Formula; Space group; Case; Theory; Remark; Result
NaAlH4; I41/a; (101) surface, 9.0 Å film; HSE06; -; E_surf 0.20 J m-2
KAlSeTe; I2₁2₁2₁, No. 24; -; HSE06; -; "density ρ 3.429 g/cc; mean nearest-neighbour distance 2.689 Å; a-axis lattice constant 7.284 Å; length of lattice vector b 7.611 Å; lattice parameter c 9.528 Å; average bond length from Se to its 2 closest atoms 2.401 Å"
YFe₂Ga₂C; P4/mmm, No. 123; C_Ga× center, relative to the pure elements, supercell of 24 atoms; LDA; doubtful: it includes the strain energy of another functional's geometry; energy of formation 2.79 eV
IrPTe; P2₁3, No. 198; (001) face, 12.0 Å thick film; HISS; -; conduction band minimum below the vacuum level 4.39 eV
In₂NP; P3m1, No. 156; Hᵢ× center, relative to the pure elements, supercell of 32 atoms; TM; doubtful: it includes the strain energy of another functional's geometry; energy of formation -0.06 eV
Ga7AlP6As2; Cmm2; Si substituting for As, 1 in 4; r²SCAN; -; substitution energy E_sub 1.68 eV
BaSrPdAl; R3m; Ni substituting for Al, 1 in 7; r²SCAN; -; density of states N(E) averaged over approximately EF ± 0.4 eV 0.843 states/eV per atom
breyite (CaSiO₃); -; Ta_Ca center (site 2 of 3), substituted fraction x = 1/6; LDA; -; "total magnetization of the cell 3 μB; largest local spin magnetic moment μ_spin 2.074 μB"
ordered Ba₂.₅Ca₀.₅Mg₂; P4/mmm, No. 123; (101) face, 16.7 Å thick film; LDA; -; calculated VBM–CBM gap 0.00 eV
ZrSn₂S₆; P3̄1m, No. 162; freestanding sheet, 2-layer slab; LDA; -; cleavage energy 0.22 J m-2
Mg₃Ga₂O₆; R3m, No. 160; V_Ga× center (5-fold site), calculated in a cell of 33 atoms; HLE17; -; "total magnetization of the cell 2.997 μB; largest local spin magnetic moment μ_spin 0.679 μB"
rhombohedral double perovskite Ba₂BiTaO₆; -; Be_Bi center, substituted fraction x = 1/4; r²SCAN; -; "a-axis lattice constant 5.979 Å; lattice parameter c 14.83 Å; average distance from the dopant site to its 6 nearest neighbors 2.343 Å; change in average atomic volume -2.993 %"